First-principles data

Calculations on GaInTeSe (No. 160) (donors: 5, acceptors: 5, bias: 0.3) with HSE06 with spin-orbit coupling yield a calculated difference between the lowest direct and fundamental band gaps (E_dir − E_g) of 0.00 eV and an n-side electron DOS mass of 0.19 m_0.

With HSE06 with spin-orbit coupling, we obtain for InGaAsP (I212121) (donors: 5, acceptors: 5, bias: 0.3) a calculated difference between the lowest direct and fundamental band gaps (E_dir − E_g) of 0.00 eV and an n-side electron DOS mass of 0.11 m_0.

With HSE06 with spin-orbit coupling, we obtain for Bi2Mg3LiCsSe (No. 39) (donors: 10, acceptors: 10, bias: 0.3) a calculated difference between the lowest direct and fundamental band gaps (E_dir − E_g) of 0.00 eV and an n-side electron DOS mass of 0.27 m_0.

With HSE06 with spin-orbit coupling, we obtain for Cd2ZnGa3As3S3 (Pmm2) (donors: 5, acceptors: 5, bias: 0.3) a calculated difference between the lowest direct and fundamental band gaps (E_dir − E_g) of 0.00 eV and an n-side electron DOS mass of 0.14 m_0.

With HSE06 with spin-orbit coupling, we obtain for In2Ga2GeSiAs4 (Imm2) (donors: 10, acceptors: 10, bias: 0.3) a calculated difference between the lowest direct and fundamental band gaps (E_dir − E_g) of 0.00 eV and an n-side electron DOS mass of 0.15 m_0.

With HSE06 with spin-orbit coupling, we obtain for BiCaNaRb2Se (No. 129) (donors: 10, acceptors: 10, bias: 0.3) a calculated difference between the lowest direct and fundamental band gaps (E_dir − E_g) of 0.00 eV and an n-side electron DOS mass of 0.23 m_0.